DFT results

Al3AuHf3Si2 (P-62m, hexagonal)
functional: HISS
D(E) averaged from about 0.2 eV below to about 0.2 eV above EF: 0.375 states/eV per atom